At the HSE06 level, Zn5MgSe4Te2 (space group No. 156) shows a formation energy of -0.84 eV per atom.
At the r²SCAN level, MgRbAsCl6 (space group No. 149) (remark: without LO-TO splitting) shows a highest zone-center phonon frequency of 316 cm⁻¹.
According to PBEsol, CuRhTi (space group No. 107) (remark: without LO-TO splitting) has a highest zone-center phonon frequency of 256 cm⁻¹.
According to r²SCAN+SOC, Ag6InSn (space group P-6m2) has a volume of 18.6 Å³ per atom.
At the PBEsol level, In4ZnMgO8 (space group No. 216) shows a lowest optical phonon at the zone centre (negative if imaginary) of 78.97 cm⁻¹, a mean electronic relative permittivity of 4.431, a mean lattice thermal conductivity at 300 K of 16.85 W/(m K), a mean lattice thermal conductivity at 300 K with a single isotope of each element of 16.95 W/(m K), a long-wavelength refractive index (mean over directions) of 2.105 and a birefringence (extraordinary less ordinary index) of 0.000.
According to PBEsol, AlZnPS (space group No. 160) ((10-10)-plane biaxial strain: +2%, cell clamped out of plane) has an energy relative to the unstrained cell of 8.476 meV/atom and a mean in-plane stress, positive in tension of 3.602 GPa.
According to r²SCAN, KRb2P (space group Fm-3m) has a lowest optical phonon at the zone centre (negative if imaginary) of 58.40 cm⁻¹.
According to PET-OMAD-S (machine-learned potential), TaLaBa2O6 (space group No. 12) (-1% (001) biaxial strain) has an energy relative to the unstrained cell of 1.248 meV/atom and a mean in-plane stress, positive in tension of -1.248 GPa.
At the mBEEF level, CuTiHf (space group No. 107) shows a volume of 16.5 Å³ per atom.
At the RS-DDH level, WMoNaCs3O8 (space group No. 156) (+1% (0001) biaxial strain) shows a theoretical band gap of 7.95 eV.
At the r²SCAN level, PbFCl-type SrFBr (remark: without LO-TO splitting) shows a highest zone-center phonon frequency of 294 cm⁻¹.
According to r²SCAN+SOC, Rb2Ag2SeTe (space group P-6m2) (-3% biaxial strain in the (10-10) plane) has a volume of 30.8 Å³ per atom.